First-principles data

When the reaction Si2H6(g) → SiH3* + SiH3* (dissociative adsorption; SiH3 goes to the Ge atom and SiH3 to the Sn atom) at neighbouring atoms of two dimers in one row (bare Ge and bare Sn) on otherwise hydrogen-terminated Ge(001) 2x1 surface (2.56 nm² cell) is calculated with rev-vdW-DF2//r²SCAN+rVV10 (remark: r2SCAN+rVV10 missed its lab check on barriers; a lower path may exist), the activation energy from the adsorbed state is 0.64 eV, the relative energy of the transition state (zero = separated reactants) is 0.24 eV, the barrier for the reverse reaction is 1.83 eV and the overall activation energy, largest rise from any state to a later one is 0.64 eV.
When the Pt interstitial in antiferroelectric PZO (in the growth that favours it most, with chemical potentials relative to the elements of 0 eV for Pt) is calculated with r²SCAN with HSE06 band edges (remark: a lower state may be missing; not checked against measurements), the energy of formation for net charge +4 with the electron chemical potential at the VBM is -3.38 eV, the energy of formation for net charge +3 with the electron chemical potential at the VBM is -2.44 eV, the energy of formation for net charge +2 with the electron chemical potential at the VBM is -1.34 eV, the energy of formation for net charge +1 with the electron chemical potential at the VBM is 0.90 eV, the energy of formation for net charge 0 with the electron chemical potential at the VBM is 2.51 eV and the energy of formation for net charge -1 with the electron chemical potential at the VBM is 6.18 eV.
When a Ca-for-Y substitution in Y3Al5O12 garnet is calculated with DFT (r2SCAN), the Bader charge of the Ca atom in charge state -1 is 1.59 e.
We ran PW6B95-D3(BJ)//ωB97X-D3(BJ) on the gas-phase protolysis MgCp2 + N2H4 → Mg(NH2NH)Cp + CpH and found that its enthalpy of reaction at 298 K is 87.2 kJ mol⁻¹.
When the band of the Si-O stretch of OH bonded to Hf and Si (one mode per cell) at the reacting site before the step O-H* + O-HfI3* → (O)2HfI2* + HI (earlier: HfI4 binds at O-H and loses I as HI) on a-SiO2 (4.1 OH/nm²) (1.5 nm² cell) is calculated with rev-vdW-DF2 (remark: such values missed their lab check in r2SCAN+rVV10; one small patch, and a learned potential made the glass), the band position (harmonic approximation) is 844 cm⁻¹.
When an ordered monolayer of the phosphonic acid C6H6F9O3P (R-PO(OH)2 → RPO3H* + ½ H2, R = 1H,1H,2H,2H-perfluorohexyl) on clean RuAl(110) (3.19 molecules per nm², 2 per cell) is calculated with BEEF-vdW on rev-vdW-DF2 geometries (remark: not checked against measurements; r2SCAN+rVV10's magnetism here may be an artefact), the per-molecule reaction energy ΔEr (from the uncoated surface and gaseous reactant, ΔEr < 0 favorable) is -2.04 eV and the WF of the uncoated surface is 4.91 eV.
When the reaction Hf(CH3NCH2)(N(CH3)2)2(Cp)* → Hf(N(CH3)2)2(Cp)* + CH3NCH2* on Si-terminated HfSi(210) (axes b < c < a) is calculated with rev-vdW-DF2 (remark: this method puts whole depositions too far uphill), the surface reaction energy ΔE, each adsorbate in its own cell is -0.93 eV.
When a Mn-for-Ti substitution in antiferrodistortive STO (charge -1, spin 2, about C1 symmetry, nucleus: Ti with 6 O at 1.80 to 2.05 Å, 3.89 Å from the atom with the most spin) is calculated with hybrid DFT (HSE06) (remark: hardly checked against measurements for such a metal; some of the distortion may be the host's own), the principal value of A(⁴⁷Ti) with the smallest magnitude is -0.64 MHz, the intermediate-magnitude principal value of the ⁴⁷Ti hyperfine tensor is -0.68 MHz, the ⁴⁷Ti principal hyperfine coupling constant (largest in magnitude) is -1.28 MHz and the core correction A1c to the isotropic ⁴⁷Ti HFCC is 0.37 MHz.
We ran harmonic transition-state theory on optB88-vdW//rev-vdW-DF2 on the surface step Al(C2H5)I2* → AlI2* + C2H5* on Al-terminated ZrAl3(110) with the D0₂₃ structure (remark: the same calculation in rev-vdW-DF2 missed its lab check on barriers; the saddle has no imaginary mode on a rigid slab) and found that its log10(kf/s⁻¹) at 200 °C is 9.7, its log10(kf/s⁻¹) at 300 °C is 10.2, its log10(kf/s⁻¹) at 400 °C is 10.5, its base-10 logarithm of the per-site reverse rate constant in s⁻¹ at 300 °C and unit coverages is 10.6 and its log10 γ at 300 °C, γ = reaction probability per gas-surface collision is 0.0.
When the addition WO2Cl2(g) + H2S(g) → WO(OH)(SH)Cl2(g) is calculated with transition-state theory with Eckart tunneling on PBE0-D3(BJ)//ωB97X-D3(BJ) (remark: not checked against measurements; may be far slower at low pressure), the log10 of the high-pressure-limit rate constant (cm³ molecule⁻¹ s⁻¹) at 100 °C is -20.7, the log10 of the high-pressure-limit rate constant (cm³ molecule⁻¹ s⁻¹) at 200 °C is -19.3, the log10 of the high-pressure-limit rate constant (cm³ molecule⁻¹ s⁻¹) at 300 °C is -18.4 and the log10 of the high-pressure-limit rate constant (cm³ molecule⁻¹ s⁻¹) at 400 °C is -17.6.
We ran DFT (PBEsol) on interstitial fluorine at the coincidence boundary between IrAl(110) and the O-terminated (0001) surface of α-quartz SiO2 (one solute atom per 1.27 nm², matched at 10:6 surface cells, rotated by 0°, SiO2 strained by 1.4% and -0.6%) (remark: not checked against measurements; an idealized interface, with no sites tried inside the SiO2; the partner has distorted) and found that its most negative segregation energy from an interstitial site in bulk IrAl (negative if segregation is favoured) is -5.35 eV.
When a Zn_SnV_S defect pair in a free-standing 1T-SnS2 monolayer is calculated with r²SCAN+rVV10 + spin-orbit coupling (remark: the same atoms are lower as another defect; an unsure charge correction; such values missed their lab check), the (+2/0) level relative to the valence band maximum is 0.18 eV, the (+2/0) level's depth below the conduction band minimum is 1.78 eV and the position of the +2/0 defect transition level relative to E_vac is -6.93 eV.